Calculated properties

## CuAl2 in I4/mcm, randomly placed Cu atoms on Al sites, 11.9 per 100 lattice sites, or 18% of the Al sites
LDA on PBEsol geometries results
remark: the lattice partly rebuilt itself on relaxing; a cell changed shape, which a film might not allow
Fermi-level DOS per atom: 0.33 states/(eV atom)

## Au (gold) in Fm3̄m, freestanding (110) thin film (t = 0.44 nm), 3 monolayers
PBEsol on rescaled r²SCAN geometries results
Fermi-level DOS per atom: 0.330 states/(eV atom)

## Pt in Fm-3m, free-standing 4.07 nm thick (111) film, 18 atomic layers
RPBE on rescaled PBEsol geometries results
Fermi-level DOS per atom: 2.27 states/(eV atom)

## MoSi₂ (molybdenum disilicide) in I4/mmm, freestanding [100]-oriented nanowire, 0.56 nm in diameter,, 6-atom Mo₂Si₄ repeat unit
PBEsol + non-self-consistent spin-orbit coupling on rescaled r²SCAN geometries results
remark: partly reconstructed from the ideal cut
Fermi-level DOS per atom: 0.315 states/(eV atom)

## RhSi (rhodium silicide) in P2₁3, freestanding [110]-oriented nanowire, 1.07 nm in diameter,, 46-atom Rh₂₃Si₂₃ repeat unit
r2SCAN results
Fermi-level DOS per atom: 0.332 states/(eV atom)

## Ru₂Al₃ in I4/mmm, ruthenium atoms randomly occupying aluminum lattice sites, Al-site fraction 5%, overall site fraction 3.0/100
r²SCAN on PBEsol geometries results
remark: run without spin, though such a defect may be magnetic
Fermi-level DOS per atom: 0.36 states/(eV atom)

## Ru (ruthenium) in P6₃/mmc, freestanding [21̄1̄0]-oriented nanowire, 0.62 nm in diameter,, periodic cell containing 6 atoms
RPBE on rescaled r²SCAN geometries results
remark: functionals differ widely on its moments
Fermi-level DOS per atom: 1.48 states/(eV atom)

## NbAs (niobium arsenide) in I4₁md, freestanding (001) thin film (t = 0.59 nm), non-symmetric slab, 4 layers of atoms, niobium-terminated upper face decorated with ordered nitrogen adatoms at an areal density of 8.3 nm⁻²
RPBE on rescaled r²SCAN geometries results
density of states at the Fermi energy per conductor atom: 1.22 states/(eV atom)

## TiSi2 in Fddd, randomly placed interstitial O atoms, 2.9 per 100 lattice sites
LDA on PBEsol geometries results
remark: the interstitials may not be on their most stable site
Fermi-level DOS per atom: 0.35 states/(eV atom)

## Al₃Ti (titanium trialuminide) in I4/mmm, freestanding (001) thin film (t = 0.64 nm), D022 structure, 3 atomic layers, both faces Al-terminated
r2SCAN results
Fermi-level DOS per atom: 0.550 states/(eV atom)

## ZrN (zirconium nitride) in Fm3̄m, oxygen atoms randomly occupying nitrogen lattice sites, N-site fraction 6%, overall site fraction 2.9/100
r²SCAN on PBEsol geometries results
Fermi-level DOS per atom: 0.31 states/(eV atom)

## Ta (tantalum) in Im3̄m, freestanding [100]-oriented nanowire, 1.52 nm in diameter,, periodic cell containing 33 atoms
PBEsol on rescaled r²SCAN geometries results
remark: a slightly lower magnetic state may exist
Fermi-level DOS per atom: 1.20 states/(eV atom)

## Ta₂N (ditantalum nitride) in P3̄m1, random vacancies on the N sublattice, N-site fraction 9%, overall site fraction 3.0/100
PBEsol results
Fermi-level DOS per atom: 0.44 states/(eV atom)

## NbP (niobium phosphide) in I4₁md, freestanding [100]-oriented nanowire, 0.78 nm in diameter,, 10-atom Nb₅P₅ repeat unit
PBEsol + non-self-consistent spin-orbit coupling on rescaled r²SCAN geometries results
Fermi-level DOS per atom: 0.441 states/(eV atom)

## Mo₃Si (trimolybdenum silicide) in Pm3̄n, freestanding (110) thin film (t = 0.78 nm), 9 atomic layers, symmetric Si termination
RPBE on rescaled r²SCAN geometries results
Fermi-level DOS per atom: 0.611 states/(eV atom)

## Ag (silver) in Fm3̄m, freestanding [110]-oriented nanowire, 0.48 nm in diameter,, periodic cell containing 3 atoms
r2SCAN results
remark: another spin state competes
Fermi-level DOS per atom: 0.536 states/(eV atom)

## Al in Fm-3m, randomly placed P atoms on Al sites, 12.0 per 100 lattice sites
LDA on PBEsol geometries results
Fermi-level DOS per atom: 0.39 states/(eV atom)

## Al3Sc in Pm-3m, free-standing 0.71 nm thick (111) film, 3 atomic layers
RPBE on rescaled r²SCAN geometries results
Fermi-level DOS per atom: 0.529 states/(eV atom)

## RuAl in Pm-3m, randomly placed interstitial O atoms, 6.1 per 100 lattice sites
LDA on PBEsol geometries results
Fermi-level DOS per atom: 0.64 states/(eV atom)

## NiAl (nickel monoaluminide) in Pm3̄m, freestanding [110]-oriented nanowire, 0.94 nm in diameter,, 24-atom Al₁₂Ni₁₂ repeat unit
r2SCAN results
Fermi-level DOS per atom: 0.485 states/(eV atom)

## IrAl in Pm3̄m, freestanding [100]-oriented nanowire, 1.17 nm in diameter,, 24-atom Al₁₂Ir₁₂ repeat unit
r2SCAN results
Fermi-level DOS per atom: 0.299 states/(eV atom)

## MoP (molybdenum phosphide) in P6̄m2, freestanding (112̄0) thin film (t = 1.78 nm), 11 monolayers
RPBE on rescaled r²SCAN geometries results
remark: functionals differ widely on its moments
Fermi-level DOS per atom: 0.760 states/(eV atom)

## TiC (titanium carbide) in Fm3̄m, hydrogen atoms randomly occupying carbon lattice sites, C-site fraction 6%, overall site fraction 2.9/100
LDA on PBEsol geometries results
Fermi-level DOS per atom: 0.20 states/(eV atom)

## NiSi (nickel monosilicide) in Pnma, freestanding (001) thin film (t = 0.84 nm), 12 atomic layers thick, terminated on each side by Si 0.59 Å above the next Ni plane before relaxation, ordered top-side Cl adsorption at 5.9×10¹⁴ atoms/cm²
RPBE on rescaled r²SCAN geometries results
density of states at the Fermi energy per conductor atom: 0.435 states/(eV atom)

## amorphous ZrSi, melt-quenched
LDA on PBEsol geometries results
remark: a learned potential made the glass
g(E_F): 0.54 states/(eV atom)
energy above the Cmcm crystal: 0.340 eV/atom

## Ir (iridium) in Fm3̄m, freestanding (100) thin film (t = 4.04 nm), 21 monolayers
PBEsol on rescaled r²SCAN geometries results
remark: a lower magnetic state may have been missed
Fermi-level DOS per atom: 0.927 states/(eV atom)

## Pd₂Si (palladium silicide) in P6̄2m, freestanding [0001]-oriented nanowire, 0.45 nm in diameter,, 4-atom Pd₂Si₂ repeat unit
r2SCAN results
remark: partly reconstructed from the ideal cut; another spin state competes
broadened density of states at the Fermi level (E_F in the band gap): 0.0009 states/(eV atom)

## NiSi₂ (nickel disilicide) in Fm3̄m, freestanding (111) thin film (t = 1.24 nm), 12 atomic layers thick, terminated on each side by Si 0.78 Å above the next Ni plane before relaxation, ordered top-side H adsorption at 8×10¹⁴ atoms/cm²
RPBE on rescaled r²SCAN geometries results
density of states at the Fermi energy per conductor atom: 0.320 states/(eV atom)

## Mo₂N (dimolybdenum nitride) in I4₁/amd, freestanding (100) thin film (t = 0.64 nm), 3 monolayers
r2SCAN results
Fermi-level DOS per atom: 0.779 states/(eV atom)

## Co₂₀Si₈₀ in amorphous form, formed by rapid cooling of the melt
PBEsol results
remark: not fully relaxed; a learned potential made the glass
g(E_F): 0.34 states/(eV atom)

## Cu in Fm-3m, free-standing 1.24 nm thick (111) film, 6 atomic layers, with 9 O atoms/nm² adsorbed in an ordered layer on the top face
RPBE on rescaled r²SCAN geometries results
remark: functionals differ widely on its moments
density of states at the Fermi energy per conductor atom: 0.381 states/(eV atom)

## Co₆₅Al₃₅ in amorphous form, melt-quenched, begun with parallel moments
r²SCAN on PBEsol geometries results
remark: one sample is partly crystalline; this functional tends to overestimate metals' moments; a learned potential made the glass
g(E_F): 0.68 states/(eV atom)